Task: estimate the LAK result for ceria (CeO₂).
Answer: calculated widest band gap in the vicinity of the Fermi level 2.203 eV and calculated HOMO-LUMO gap 2.203 eV
Measurements on it find a band gap of 3.2 eV (bulk).